Within PBEsol, GaAl2P2Sb in #8 is found to have a formation energy of -0.33 eV/atom. Pt2Ga3 in P-3m1 was studied in PBEsol, where its formation energy equals -0.61 eV/atom. In2AlP2As in #119 was studied in PET-OMAD-S (machine-learned potential), where its formation energy equals -0.30 eV/atom. Within PBEsol, TiIrNiAl in P4mm is found to have a formation energy of -0.72 eV/atom.